Calculated properties

Ti<sub>2</sub>ZnN(10-10) (P6<sub>3</sub>/mmc), 12.9 Å film by HSE06 → density of states within about 0.2 eV of the Fermi level 0.414 states/eV per atom
MnFe<sub>2</sub>Ni<sub>2</sub>(0001) (R-3m), 4.0 Å film by r²SCAN → density of states within about 0.2 eV of the Fermi level 0.876 states/eV per atom, spin polarisation near the Fermi level -67.89 %, largest spin moment on one atom 3.774 μB